{"formula": "Mo1 W2", "sg": "P3̄m1, #164", "xc": "r2SCAN", "colour CIELAB (L*)": 80, "colour CIELAB (a*)": 0.00, "colour CIELAB (b*)": 2, "colour CIELAB (C*)": 2}